Formula & Method & Heat of formation [eV per atom] & expt. \\
\hline
rutile IrO₂ & LDA & -1.20 & formation enthalpy -242.7 kJ/mol (298.15 K) \\